Simulation summary

r2SCAN+rVV10 run on hydroxylated α-cristobalite SiO2(101) (single silanols, 4.9 OH/nm²), gain peak (mostly the bend of OH bonded to Hf and Si) in the infrared difference spectrum (after less before, reacting groups only, field normal to the surface, 20 cm-1 line width) of the step O-HfCl3* + H2 → O-HfHCl2* + HCl (earlier: HfCl4 binds at O-H and loses Cl as HCl), 1.6 nm² cell (remark: such values missed their lab check in r2SCAN+rVV10; the product may have lower forms) finished: harmonic normal-mode frequency = 1103 cm-1